Computed values

[r2SCAN] KNa2RhF6 (P21/c): ΔEf = -2.57 eV/atom
[r2SCAN+rVV10] H2PoCl6 (C2/c): ΔEf = -0.78 eV/atom
[r2SCAN+U] Cr2V4O13 (P21/c): ΔEf = -2.36 eV/atom
[r2SCAN] Y2Mo3Ge4 (Pnma): ΔEf = -0.57 eV/atom
[r2SCAN] Sc3Ru2Pt (P-3m1): ΔEf = -0.90 eV/atom
[r2SCAN] Cu2Zn3 (Imma): ΔEf = -0.05 eV/atom [expt.: Cu2Zn3 (phase not stated): formation enthalpy -16 kcal/mol (298 K)]
[r2SCAN] RaCuScS3 (Cmcm): ΔEf = -1.84 eV/atom
[r2SCAN] RhSi3P2 (P1): ΔEf = -0.41 eV/atom